Calculated properties

Compound & Space group & Theory & net spin moment [μ_B/atom] \\
\hline
triclinic B4 Lu2 O9 & P$\bar{1}$ & r²SCAN+rVV10 & 0.00 \\
orthopyroxene-type CoSiO$_3$ & - & r2SCAN & 0.00 \\
TiTa4W3 & R3m & r2SCAN & 0.00 \\
monoclinic Cu5 Ga3 La2 & Pm & r2SCAN & 0.00 \\
orthorhombic La2 Pt3 Sn5 & Ibam & r2SCAN & 0.00 \\
monoclinic Hf1 S1 Se2 & P2$_1$/m & HSE06 & 0.00 \\
orthorhombic In1 S3 Sc1 & Cmc2$_1$ & HSE06+D3 & 0.00 \\
orthorhombic Ni3 S8 Ta2 & Pbam & r²SCAN+rVV10 & 0.00 \\
alpha-PbGe$_4$O$_9$ & - & r2SCAN & 0.00 \\
Ga4GeSb2Se & I-42m & r²SCAN+rVV10 & 0.00 \\
orthorhombic BaSi$_2$ & Pnma & r²SCAN+rVV10 & 0.00 \\
tetragonal Ag1 Cu7 N16 P8 & I$\bar{4}$ & B3LYP & 0.00 \\
monoclinic Ca2 Mo1 O5 & C2 & HSE06 & 0.00 \\
NaMg4Pd5 & P4/mmm & PBEsol & 0.00 \\
triclinic Cd15 Hg1 Mg8 S8 Se16 & P1 & HSEsol & 0.00 \\
Ti2VPd & P42/mmc & r2SCAN & 0.00 \\